{"formula": "SrSc5In3", "sg": "P63/mcm", "xc": "r²SCAN", "dNN(Sc–In) [Å]": 2.86, "nearest-neighbour Sc–Sc distance [Å]": 3.26, "nearest-neighbour Sr–Sr distance [Å]": 3.26}
{"formula": "Sr8Ca2Mg", "sg": "C2/m", "xc": "r²SCAN", "dNN(Sr–Mg) [Å]": 3.70, "nearest-neighbour Ca–Ca distance [Å]": 3.87, "dNN(Sr–Ca) [Å]": 3.99}
{"formula": "FeTaO4", "sg": "Cmmm", "xc": "r2SCAN+U", "dNN(Ta–O) [Å]": 1.96, "dNN(Fe–O) [Å]": 2.01}
{"formula": "La4AgIn12", "sg": "Im-3m", "xc": "r²SCAN", "dNN(Ag–In) [Å]": 2.84, "nearest-neighbour In–In distance [Å]": 3.13, "dNN(La–In) [Å]": 3.41}
{"formula": "Ba5Ga5Sn", "sg": "P-6m2", "xc": "r²SCAN", "nearest-neighbour Ga–Ga distance [Å]": 2.65, "dNN(Ba–Ga) [Å]": 3.50, "dNN(Ba–Sn) [Å]": 3.50}
{"formula": "Mo2N", "sg": "P63/mmc", "xc": "r²SCAN", "dNN(Mo–N) [Å]": 2.16}
{"formula": "Mg2In2S5", "sg": "R3m", "xc": "r2SCAN+rVV10", "dNN(Mg–S) [Å]": 2.38, "dNN(In–S) [Å]": 2.42}
{"formula": "ScPtIn4", "sg": "Cmcm", "xc": "r²SCAN", "dNN(Pt–In) [Å]": 2.72, "nearest-neighbour In–In distance [Å]": 2.89, "dNN(Sc–Pt) [Å]": 2.95}
{"formula": "Sr2MnFeO6", "sg": "Fm-3m", "xc": "r2SCAN+U", "dNN(Mn–O) [Å]": 1.91, "dNN(Fe–O) [Å]": 1.94, "dNN(Sr–O) [Å]": 2.72}
{"formula": "LaPd6Sb4", "sg": "P-6m2", "xc": "r²SCAN", "dNN(Pd–Sb) [Å]": 2.63, "dNN(La–Sb) [Å]": 3.31}
{"formula": "Hg3Cd3P2Cl6", "sg": "P-3m1", "xc": "r2SCAN+rVV10", "dNN(Hg–P) [Å]": 2.41, "dNN(Cd–P) [Å]": 2.51, "dNN(Cd–Cl) [Å]": 2.58}
{"formula": "Rh2ZnAl", "sg": "P4/mmm", "xc": "r²SCAN", "dNN(Rh–Al) [Å]": 2.56, "dNN(Rh–Zn) [Å]": 2.60}
{"formula": "FrK2Br3", "sg": "P-3m1", "xc": "r2SCAN+rVV10", "dNN(K–Br) [Å]": 3.29, "dNN(Fr–Br) [Å]": 3.63}
{"formula": "SrPt6Ga4", "sg": "P-6m2", "xc": "r²SCAN", "dNN(Pt–Ga) [Å]": 2.53, "dNN(Sr–Ga) [Å]": 3.20}
{"formula": "CaYMo2O6", "sg": "Pm", "xc": "r2SCAN+U", "dNN(Mo–O) [Å]": 2.00, "dNN(Y–O) [Å]": 2.21, "dNN(Ca–O) [Å]": 2.26}
{"formula": "Rb2AgZnF6", "sg": "I4/mmm", "xc": "r²SCAN", "dNN(Zn–F) [Å]": 1.94, "dNN(Ag–F) [Å]": 2.12, "dNN(Rb–F) [Å]": 2.97}
{"formula": "C16H22N2O5", "sg": "P1", "xc": "r2SCAN+rVV10", "dNN(H–N) [Å]": 1.02, "dNN(C–H) [Å]": 1.08, "dNN(C–O) [Å]": 1.21, "nearest-neighbour C–C distance [Å]": 1.39}
{"formula": "NaWO2(PO4)", "sg": "P21/c", "xc": "r²SCAN", "dNN(P–O) [Å]": 1.52, "dNN(W–O) [Å]": 1.72, "dNN(Na–O) [Å]": 2.32}
{"formula": "C19H18N2O", "sg": "Cc", "xc": "r2SCAN+rVV10", "dNN(H–N) [Å]": 1.02, "dNN(C–H) [Å]": 1.08, "dNN(C–O) [Å]": 1.27, "dNN(C–N) [Å]": 1.31, "nearest-neighbour C–C distance [Å]": 1.36}
{"formula": "KUSiO5", "sg": "C2/c", "xc": "r2SCAN+U", "dNN(Si–O) [Å]": 1.64, "dNN(U–O) [Å]": 2.08, "dNN(K–O) [Å]": 2.53}
{"formula": "Ca6Pd5", "sg": "Immm", "xc": "r²SCAN", "dNN(Ca–Pd) [Å]": 2.99}
{"formula": "Rh3Zn2Sn", "sg": "P4/mmm", "xc": "r²SCAN", "dNN(Rh–Zn) [Å]": 2.59, "dNN(Rh–Sn) [Å]": 2.69}
{"formula": "Na5InSe4", "sg": "P21/m", "xc": "r2SCAN+rVV10", "dNN(In–Se) [Å]": 2.60, "dNN(Na–Se) [Å]": 2.79}
{"formula": "CaYB12", "sg": "Fm-3m", "xc": "r²SCAN", "nearest-neighbour B–B distance [Å]": 1.64, "dNN(Ca–B) [Å]": 3.02, "dNN(Y–B) [Å]": 3.02}